Calculated properties

LDA run on IrB (Pnma), (010) surface, 7.7 Å film (remark: doubtful: it includes the strain energy of another functional's geometry) finished: surface energy = 2.60 J/m^2
HSE06 run on TiNb3C2P2 (#156), (11-20) face, 4.9 Å film (remark: doubtful: it includes the strain energy of another functional's geometry) finished: surface energy = 2.63 J/m^2
optPBE-vdW run on Ti2Ru3Ga (#123), (101) face, 11.5 Å film (remark: doubtful: it includes the strain energy of another functional's geometry) finished: surface energy = 2.74 J/m^2
r²SCAN+SOC run on ordered PtGe0.5Si0.5 (#26), (100) face, 9.1 Å film finished: surface energy = 1.39 J/m^2
MACE-MPA-0+D3(BJ) (machine-learned potential) run on zinc metastannate (#30), (010) face, 7.8 Å film finished: surface energy = 1.45 J/m^2
PBEsol run on InCrO2 (#166), (11-20) face, 4.5 Å film finished: surface energy = 1.56 J/m^2
HSE06 run on Y4ScAg5 (#123), (101) face, 10.3 Å film (remark: doubtful: it includes the strain energy of another functional's geometry) finished: surface energy = 1.30 J/m^2
r²SCAN+SOC run on Zr3C2 (#166), (11-20) face, 8.3 Å film finished: surface energy = 2.63 J/m^2
vdW-DF-C09 run on ordered Mg0.75Zn0.25O (#44), (100) face, 5.2 Å film (remark: doubtful: it includes the strain energy of another functional's geometry) finished: surface energy = 1.49 J/m^2
HSEsol run on ordered CaGa1.5Al0.5 (#8), (010) face, 6.7 Å film (remark: doubtful: it includes the strain energy of another functional's geometry) finished: surface energy = 1.01 J/m^2
HSE12s+SOC run on La2Ni2Zn (#71), (100) face, 8.6 Å film (remark: doubtful: it includes the strain energy of another functional's geometry) finished: surface energy = 1.02 J/m^2
PET-OMat-S (machine-learned potential) run on La2Sc3 (#166), (11-20) face, 5.1 Å film finished: surface energy = 0.94 J/m^2